{"formula": "CuAu-ordered GaAlAs2", "case": "Mo substituting for Ga, alloy with an ordered atomic arrangement", "xc": "hybrid DFT (HSE06)", "distance between Mo and its nearest neighbor As in the +1 charge state [Å]": 2.46, "off-centre displacement of the Mo atom at charge +1 [Å]": 0.04, "distance between Mo and its nearest neighbor As in the 0 charge state [Å]": 2.45, "off-centre displacement of the Mo atom at charge 0 [Å]": 0.01, "distance between Mo and its nearest neighbor As in the -1 charge state [Å]": 2.53, "off-centre displacement of the Mo atom at charge -1 [Å]": 0.02}